Calculated properties

compound & symmetry & system & theory & result \\
\hline
rock-salt TaC(110) surface & - & 11.1 Å slab & DFT (PBE) & mean distance to the nearest neighbour 2.187 Å; distance between the film's outermost nuclei 9.530 Å; shortest distance between two atoms 2.104 Å \\
MgCdZn3S5 & R3m & (11-20) surface, 3.8 Å film & WC & electron affinity 3.20 eV \\